Relaxed structures from a DFT study of these cases:
- cleavage on the (101) plane of TiAl (P4/mmm); L10 structure
- the (101) surface of TiAl (P4/mmm); L10 structure, cut between atomic planes 1.42 Å apart, with Ti and Al outermost on both sides

They can include metastable forms, forms that only their symmetry keeps from distorting, and reference structures, such as a clean host or a free molecule. Many lattices were held, and may come from another functional. Learned potentials proposed many of the starting structures, and made any amorphous part.

A slab (11 Al and 11 Ti atoms), relaxed in r2SCAN with the first 6 atoms held:
22
Lattice="3.9752 0 0 0 5.6836 0 0 0 26.7" pbc="T T F"
Al 0 0.184 11.932
Ti 0 3.026 11.932
Ti 1.988 1.636 13.353
Al 1.988 4.477 13.353
Ti 0 0.245 14.773
Al 0 3.087 14.773
Al 0 0.114 6.268
Ti 0 2.936 6.345
Al 1.988 4.371 7.603
Ti 1.988 1.565 7.721
Ti 0 0.086 9.059
Al 0 2.953 9.094
Al 1.988 1.555 10.525
Ti 1.988 4.389 10.515
Al 1.988 1.717 16.181
Ti 1.988 4.565 16.191
Al 0 0.318 17.611
Ti 0 3.186 17.647
Ti 1.988 1.707 18.985
Al 1.988 4.584 19.102
Ti 0 0.335 20.36
Al 0 3.158 20.438

A slab (11 Al and 11 Ti atoms), relaxed in r2SCAN with the first 4 atoms held:
22
Lattice="3.9752 0 0 0 5.6836 0 0 0 28.1" pbc="T T F"
Ti 1.988 1.636 13.353
Al 1.988 4.477 13.353
Ti 0 0.245 14.773
Al 0 3.087 14.773
Ti 0 2.98 6.473
Al 1.988 4.388 7.636
Ti 1.988 1.609 7.778
Ti 0 0.125 9.025
Al 0 2.974 9.127
Al 1.988 1.547 10.527
Ti 1.988 4.397 10.512
Al 0 0.179 11.92
Ti 0 3.032 11.956
Al 1.988 1.699 16.165
Ti 1.988 4.558 16.239
Al 0 0.283 17.614
Ti 0 3.147 17.616
Ti 1.988 1.692 18.925
Al 1.988 4.574 19.128
Al 0 3.164 20.415
Ti 0 0.406 20.478
Al 1.988 1.78 21.666

A slab (11 Al and 11 Ti atoms, net moment 5.7 μB), relaxed in r2SCAN with the first 6 atoms held:
22
Lattice="3.9752 0 0 0 5.6836 0 0 0 26.7" pbc="T T F"
Al 0 0.184 11.932
Ti 0 3.026 11.932
Ti 1.988 1.636 13.353
Al 1.988 4.477 13.353
Ti 0 0.245 14.773
Al 0 3.087 14.773
Al 0 0.083 6.262
Ti 0 2.927 6.345
Al 1.988 4.405 7.601
Ti 1.988 1.59 7.688
Ti 0 0.123 9.066
Al 0 2.985 9.115
Al 1.988 1.579 10.519
Ti 1.988 4.411 10.518
Al 1.988 1.712 16.19
Ti 1.988 4.562 16.19
Al 0 0.305 17.6
Ti 0 3.163 17.644
Ti 1.988 1.702 19.023
Al 1.988 4.575 19.104
Ti 0 0.376 20.365
Al 0 3.214 20.445

A slab (22 Al and 22 Ti atoms, net moment 11.9 μB), relaxed in r2SCAN with the first 12 atoms held:
44
Lattice="0 5.6836 0 -7.9505 0 0 0 0 26.7" pbc="T T F"
Al -3.975 0.184 11.932
Al 0 0.184 11.932
Ti -3.975 3.026 11.932
Ti 0 3.026 11.932
Ti -5.963 1.636 13.353
Ti -1.988 1.636 13.353
Al -5.963 4.477 13.353
Al -1.988 4.477 13.353
Ti -3.975 0.245 14.773
Ti 0 0.245 14.773
Al -3.975 3.087 14.773
Al 0 3.087 14.773
Al -3.975 0.078 6.258
Al 0 0.078 6.258
Ti -3.975 2.922 6.344
Ti 0 2.922 6.344
Al -5.963 4.399 7.599
Al -1.988 4.399 7.599
Ti -5.963 1.583 7.688
Ti -1.988 1.583 7.688
Ti -3.975 0.113 9.06
Ti 0 0.113 9.06
Al -3.975 2.978 9.116
Al 0 2.978 9.116
Al -5.963 1.575 10.518
Al -1.988 1.575 10.518
Ti -5.963 4.408 10.513
Ti -1.988 4.408 10.513
Al -5.963 1.696 16.187
Al -1.988 1.696 16.187
Ti -5.963 4.547 16.192
Ti -1.988 4.547 16.192
Al -3.975 0.293 17.59
Al 0 0.293 17.59
Ti -3.975 3.158 17.645
Ti 0 3.158 17.645
Ti -5.963 1.688 19.017
Ti -1.988 1.688 19.017
Al -5.963 4.556 19.106
Al -1.988 4.556 19.106
Ti -3.975 0.349 20.361
Ti 0 0.349 20.361
Al -3.975 3.193 20.447
Al 0 3.193 20.447

A slab (22 Al and 22 Ti atoms), relaxed in r2SCAN with the first 8 atoms held:
44
Lattice="0 5.6836 0 -7.9505 0 0 0 0 28.1" pbc="T T F"
Ti -5.963 1.636 13.353
Ti -1.988 1.636 13.353
Al -5.963 4.477 13.353
Al -1.988 4.477 13.353
Ti -3.975 0.245 14.774
Ti 0 0.245 14.774
Al -3.975 3.087 14.774
Al 0 3.087 14.774
Al -3.975 0.041 6.349
Ti -3.975 2.844 6.408
Al -5.967 4.343 7.599
Al -1.983 4.342 7.599
Ti -5.967 1.521 7.727
Ti -1.982 1.521 7.73
Al 0 2.963 9.023
Ti -3.975 0.137 9.138
Ti -7.949 0.152 9.132
Al -3.975 2.968 9.11
Al -5.961 1.564 10.517
Al -1.99 1.563 10.517
Ti -5.986 4.388 10.494
Ti -1.965 4.387 10.496
Al -3.976 0.166 11.941
Al 0 0.168 11.939
Ti -3.974 3.011 11.927
Ti 0 2.998 11.917
Al -5.963 1.713 16.187
Al -1.988 1.715 16.186
Ti -5.963 4.566 16.21
Ti -1.989 4.554 16.2
Al -3.973 0.318 17.61
Al -0.002 0.317 17.61
Ti -7.928 3.177 17.633
Ti -3.998 3.177 17.631
Ti -5.965 1.729 18.995
Ti -1.988 1.744 18.988
Al -1.989 4.597 19.017
Al -5.963 4.601 19.104
Ti -7.947 0.36 20.4
Ti -3.981 0.36 20.397
Al -7.946 3.222 20.528
Al -3.98 3.223 20.527
Ti -1.988 4.72 21.718
Al -1.988 1.84 21.777
